First-principles data

1. In4SnSb2Se (Aem2): GGA-PBEsol formation energy -0.11 eV per atom
2. tetragonal intermetallic ZrAg6Al (P4/mmm, tetragonal): r²SCAN formation energy 0.00 eV per atom
3. trigonal tungsten molybdenum cobalt silicide (W2MoCo2Si4) (P3m1, trigonal): PET-OMat-S (machine-learned potential) formation energy 0.02 eV per atom
4. rhombohedral cadmium bismuth chloride (Cd2BiCl) (R3m, rhombohedral): r²SCAN formation energy -0.33 eV per atom
5. SrLi6F8 (R-3): r²SCAN formation energy -3.34 eV per atom
6. BeGa2SiN4 (I-42m): PET-OMat-S (machine-learned potential) formation energy -0.85 eV per atom
7. rhombohedral barium oxide (Ba4O3) (R-3m, rhombohedral): MACE-MPA-0 (machine-learned potential) formation energy -2.21 eV per atom
8. tetragonal rubidium lithium gold hydride (Rb2LiAuH6) (I4/mmm, tetragonal): r²SCAN formation energy -0.22 eV per atom
9. rhombohedral CaGeS2O8 (R-3m, rhombohedral): HSE formation energy -1.72 eV per atom
10. tetragonal intermetallic TiCu2Al (P4/mmm, tetragonal): r²SCAN formation energy -0.24 eV per atom
11. triclinic hafnium titanium telluride (HfTiTe4) (P-1, triclinic): HSE06+D3(BJ) (remark: doubtful: it includes the strain energy of another functional's geometry) formation energy -0.87 eV per atom
12. monoclinic La3GeS2 (C2/c, monoclinic): MACE-MPA-0 (machine-learned potential) formation energy -1.77 eV per atom